Computed values

Task: estimate the r2SCANh result for stannite CuZn2InS4 in #121.
Answer: computed smallest direct gap 1.908 eV

Q: What does HSE give for YScAu2Ge2 in #156 (+1.6% biaxial strain in the (0001) plane, other dimensions held)?
A: The computed band gap is 0.0 eV.

Q: What does HSE give for Mg2Ge2P3N in #5 (remark: doubtful: it includes the strain energy of another functional's geometry)?
A: The energy of mixing from MgGeP2 and MgGeN2 in the I-42d structure is 82.27 meV/atom.

Task: estimate the r²SCAN result for LaNi2Mg in R-3m (on the lattice of LaNi2In) (remark: doubtful).
Answer: Drude plasma energy (along c) 2.480 eV

Task: estimate the PET-MAD-S 1.6 (machine-learned potential) result for Mg2AuSn in #123.
Answer: volume 20 Å³ per atom

Q: What does r²SCAN give for Hf2CuPdAl2 in #12?
A: The density of states within about 0.2 eV of the Fermi level is 0.909 states/eV per atom.

Q: What does HSE give for La2RhCuC in #123?
A: The volume is 22 Å³ per atom.

Q: What does HSE03 give for Ga3As2Sb in #36?
A: The computed smallest direct gap is 0.682 eV.

Q: What does r2SCAN+D4 give for CuCl3 in #12 (-2.4% uniaxial strain along [001])?
A: The largest spin moment on one atom is 0.781 μB, the energy relative to the unstrained cell is 0.869 meV/atom and the uniaxial stress, positive in tension is -0.555 GPa.

Q: What does HSE give for RbSiH2 in #5 (+2% biaxial strain in the (100) plane)?
A: The computed band gap is 2.9 eV.

Task: estimate the DFT-LDA result for H2AlCl5 in #1.
Answer: formation energy -1.2 eV per atom

Q: What does DFT-LDA give for Rb2PdF5 in #123?
A: The density of states within about 0.2 eV of the Fermi level is 0.062 states/eV per atom.